Simulation summary

We ran r²SCAN on Ti on Si's site next to a vacancy of Si in 4H-SiC [P63mc] (on the hexagonal site of Si and the quasi-cubic site of Si, net spin 3 μB at charge -1 and 2 μB at charge -2) (remark: the same atoms are lower as another defect; the spin is unsure) and found that its total mass-weighted distortion ΔQ (-1/-2) is 0.76 amu^½ Å and its maximum displacement of any atom between the q = -1 and q = -2 geometries is 0.06 Å.

When Ga on Al's site next to interstitial H in α-Al2O3 [R-3c] (net spin 0 μB at charge -1 and 1 μB at charge -2) is calculated with HISS, the total mass-weighted distortion ΔQ (-1/-2) is 2.31 amu^½ Å and the maximum displacement of any atom between the q = -1 and q = -2 geometries is 0.19 Å.

When substitutional hafnium on the indium site paired with a gallium monovacancy in monoclinic IGZO [P2/m] (with its cations ordered, on the In site with 6 O neighbours at a mean 2.19 Å, net spin 2 μB at charge 0 and 1 μB at charge -1) is calculated with HSE (remark: one charge is never the lowest (negative U)), the total mass-weighted distortion ΔQ (0/-1) is 3.25 amu^½ Å and the maximum displacement of any atom between the q = 0 and q = -1 geometries is 0.22 Å.

We ran DD-r2SCAN on substitutional gallium on the aluminum site paired with a nitrogen monovacancy in 2H-aluminum nitride (net spin 1 μB at charge +2 and 0 μB at charge +1) and found that its total mass-weighted distortion ΔQ (+2/+1) is 3.15 amu^½ Å and its maximum displacement of any atom between the q = +2 and q = +1 geometries is 0.41 Å.

When substitutional ruthenium on the germanium site in argutite (germania) (net spin 2 μB at charge 0 and 1 μB at charge -1) is calculated with r²SCAN, the total mass-weighted distortion ΔQ (0/-1) is 0.77 amu^½ Å and the maximum displacement of any atom between the q = 0 and q = -1 geometries is 0.04 Å.

We ran r²SCAN on substitutional nitrogen on the oxygen site in ferroelectric orthorhombic hafnia (on the O site with 3 Hf neighbours at a mean 2.10 Å, net spin 1 μB at charge +2 and 0 μB at charge +1, in a metastable form at charge +1) and found that its total mass-weighted distortion ΔQ (+2/+1) is 2.76 amu^½ Å and its maximum displacement of any atom between the q = +2 and q = +1 geometries is 0.23 Å.

We ran HSE on substitutional tin on the indium site paired with an indium monovacancy in c-indium(III) oxide (on the In site with 6 O neighbours at a mean 2.18 Å and the In site with 6 O neighbours at a mean 2.19 Å, net spin 2 μB at charge +2 and 1 μB at charge +1) and found that its total mass-weighted distortion ΔQ (+2/+1) is 2.89 amu^½ Å and its maximum displacement of any atom between the q = +2 and q = +1 geometries is 0.16 Å.

When substitutional technetium on the zinc site in wurtzite zinc(II) oxide (net spin 2 μB at charge +3 and 1 μB at charge +2) is calculated with HISS (remark: the spin is unsure), the total mass-weighted distortion ΔQ (+3/+2) is 2.06 amu^½ Å and the maximum displacement of any atom between the q = +3 and q = +2 geometries is 0.09 Å.

When sulfur on a lattice site paired with selenium on a lattice site in diamond cubic silicon (net spin 1 μB at charge +1 and 0 μB at charge 0) is calculated with HISS (remark: depends on the cell's size), the total mass-weighted distortion ΔQ (+1/0) is 0.42 amu^½ Å and the maximum displacement of any atom between the q = +1 and q = 0 geometries is 0.02 Å.

When substitutional ruthenium on the titanium site in rutile (titania) (net spin 2 μB at charge +2 and 3 μB at charge +1) is calculated with DD-r2SCAN (remark: depends on the cell's size), the total mass-weighted distortion ΔQ (+2/+1) is 2.51 amu^½ Å and the maximum displacement of any atom between the q = +2 and q = +1 geometries is 0.11 Å.

When substitutional zinc on the zirconium site in baddeleyite (zirconium dioxide) (net spin 2 μB at charge +2 and 1 μB at charge +1) is calculated with r²SCAN (remark: the same atoms are lower as another defect; one charge is never the lowest (negative U)), the total mass-weighted distortion ΔQ (+2/+1) is 2.56 amu^½ Å and the maximum displacement of any atom between the q = +2 and q = +1 geometries is 0.20 Å.

When substitutional sulfur on the oxygen site in HZO [Pc] (on the O site with 2 Hf + 1 Zr neighbours at a mean 2.11 Å, net spin 0 μB at charge +2 and 1 μB at charge +1, in a metastable form at charge +1) is calculated with HSE (remark: one charge is never the lowest (negative U)), the total mass-weighted distortion ΔQ (+2/+1) is 6.03 amu^½ Å and the maximum displacement of any atom between the q = +2 and q = +1 geometries is 0.72 Å.

We ran HISS on an arsenic-on-gallium antisite defect paired with a gallium monovacancy in zinc-blende gallium(III) arsenide (net spin 1 μB at charge 0 and 0 μB at charge -1) and found that its total mass-weighted distortion ΔQ (0/-1) is 3.78 amu^½ Å and its maximum displacement of any atom between the q = 0 and q = -1 geometries is 0.30 Å.

When substitutional cadmium on the gallium site paired with a gallium monovacancy in wurtzite gallium(III) nitride (net spin 3 μB at charge -1 and 2 μB at charge -2) is calculated with HSE (remark: the spin is unsure; the pair isn't bound at some charges), the total mass-weighted distortion ΔQ (-1/-2) is 1.70 amu^½ Å and the maximum displacement of any atom between the q = -1 and q = -2 geometries is 0.12 Å.